Calculated properties

## Cs2BaCdAs2 (P-4m2)
B3LYP results
calculated band gap: 1.04 eV

## Co3NiCu2 (P-6m2)
HSE06 hybrid DFT results
calculated band gap: 0.00 eV

## Ta2Pt2SiGe (Pmn21)
HISS+SOC results
calculated band gap: 0.00 eV

## AlAsSiS (P3m1), two-dimensional crystal, layer count 1
r2SCAN+D4+SOC results
calculated band gap: 2.00 eV

## RuSn (110) surface (Pm-3m), d_slab = 9.0 Å
HSE06 hybrid DFT results
calculated band gap: 0.00 eV

## Hf6AgSb2 (P-62m), (10-10) surface, 13.3 Å film
HSE12s results
calculated band gap: 0.00 eV

## Sr4Mg3 (101) surface (I4/mmm), d_slab = 8.1 Å
HSE06 hybrid DFT results
calculated band gap: 0.00 eV

## pyrite-type GeN2 (001) surface (Pa-3), d_slab = 11.7 Å
HSE06 hybrid DFT results
calculated band gap: 2.43 eV

## BaSrPBr (11-20) surface (R3m), d_slab = 4.5 Å
GGA-PBEsol results
calculated band gap: 1.32 eV

## RbAgO2 (100) surface (Cmcm), d_slab = 4.6 Å
HISS results
calculated band gap: 3.65 eV

## HgZn4SeTe4 (Cm)
GGA-PBEsol results
calculated band gap: 0.00 eV

## CdTe (001) surface (Pnma), d_slab = 7.7 Å
HSE06 hybrid DFT results
remark: doubtful: the cells may differ in a second way, such as a distortion that only some of them made, so their differences needn't come from the stated change
calculated band gap: 2.22 eV
measured: bulk CdTe (phase not stated): band gap 1.44 eV (298 K, one of two polymorphs)